## bare (110) face of tungsten, reaction MoCl5 → MoCl5* (between the inhibitors) at a full inhibitor layer of C6H6 (bound by C6H6 → C6H5* + ½ H2; 2.7 per nm²), 1.48 nm² cell
r2SCAN+rVV10 results
remark: not checked against measurements; the adsorbed precursor is ionized, so this holds only at about one per cell; the inhibitors move aside, over an unknown barrier; the top may be a constrained point on the way into the layer
activation barrier (from the adsorbed state): 0.97 eV

## SiOCH model surface of methylated a-SiO2 (2.8 Si-CH3/nm², 1.4 OH/nm²), reaction Ru(C6H6)(chd) → Ru(C6H6)* + chd (with further changes of bonds; Ru(C6H6)(chd) = (benzene)(1,3-cyclohexadiene)ruthenium), 1.45 nm² cell
r2SCAN+rVV10 results
remark: this method missed its lab check on barriers; a lower path may exist; one patch of a glass that a learned potential made; other bonds change too; the slab may have a lower form
activation barrier (from the adsorbed state): 2.13 eV
transition-state energy (relative to the separated reactants): 1.30 eV

## Si(110) surface with H termination, reaction SiH4(g) + H* → SiH3* + H2(g) (exchange with a surface group; the molecule's Si atom gives one of its own H atoms to the leaving group, and takes the surface's) at a surface Si atom, 1.25 nm² cell
HSE06-D3(BJ)//r2SCAN+rVV10 results
remark: not checked against measurements
activation barrier (from the adsorbed state): 2.38 eV
transition-state energy (relative to the separated reactants): 2.18 eV
reverse barrier (from the adsorbed products): 2.40 eV
overall barrier (largest rise from any state to a later one, desorption included): 2.38 eV

## Si0.5Ge0.5(100)(2×1) with one Cl per dimer atom, etch step (*Si)2GeCl2 + HCl(g) → (*Si)GeCl3 + *SiH (HCl breaking the Ge-Si back bond; once the site has reacted with 1 Cl2), at a site where one Ge atom starts bonded to Cl at 2.14, Cl at 2.24, Si at 2.37, Si at 2.46 Å, 1.22 nm² cell
HSE06-D3(BJ)//r2SCAN+rVV10 with a CCSD(T) cluster correction results
remark: r2SCAN+rVV10 missed its lab check on barriers; includes the strain of a crowded layer; one random arrangement of the alloy
activation barrier (from the adsorbed state): 1.80 eV
transition-state energy (relative to the separated reactants): 1.62 eV
reverse barrier: 2.41 eV
overall barrier (largest rise from any state to a later one): 1.80 eV

## β-Si3N4(0001) surface with OH and NH densities of 6.0 and 6.0 nm⁻², respectively, reaction O-H* + MoO2Br2 → O-MoO2Br* + HBr, 1.50 nm² cell
HSE06-D3(BJ)//r2SCAN+rVV10 results
remark: r2SCAN+rVV10 missed its lab check on barriers; the slab has a lower form
activation barrier (from the adsorbed state): 0.98 eV
transition-state energy (relative to the separated reactants): 0.07 eV

## In-adatom-stabilized clean InN(0001)-(2×2) surface, reaction H2O(g) → OH* + H* (dissociative adsorption; OH goes to the In rest atom and H to the In adatom) at an adatom and the nearest rest atom (bare In and bare In), 1.30 nm² cell
RPBE//r2SCAN+rVV10 results
remark: r2SCAN+rVV10 missed its lab check on barriers
activation barrier (from the adsorbed state): 0.93 eV
reverse barrier: 1.56 eV

## bare Mo(110), reaction C2H3O* + H2O → C2H4O + OH* at a full inhibitor layer of acetic acid (bound by AcOH → C2H3O* + O* + ½ H2; 3.9 per nm²), 1.54 nm² cell
optB88-vdW//r2SCAN+rVV10 results
remark: r2SCAN+rVV10 missed its lab check on layers' densities and losses
activation barrier (from the adsorbed state): 0.87 eV
transition-state energy (relative to the separated reactants): 0.38 eV
reaction energy (from the separated reactants to the adsorbed products): -0.51 eV
reaction energy (from the separated reactants to the separated products): 0.58 eV
reaction energy (from the separated reactants to the separated products, with the surface annealed): 0.02 eV
desorption energy of the gaseous product: 1.08 eV

## AlN(0001), with OH on three in four of the top Al atoms and H2O on the rest, etch step *Al + *OH + HBr(g) → *Al-Br + H2O(g) (HBr turning OH into H2O), 1.00 nm² cell
HSE06-D3(BJ)//r2SCAN+rVV10 results
remark: not checked against measurements; a higher saddle may lie on the way; other bonds change too; the polar slab has an unscreened field; the saddle covers only a later part of the step; the saddle may be that of another motion; the surface is metastable, as it has a lower form
activation barrier (from the start of the path): 0.34 eV
transition-state energy (relative to the separated reactants): -0.58 eV
overall barrier (largest rise from any state to a later one, desorption included): 0.45 eV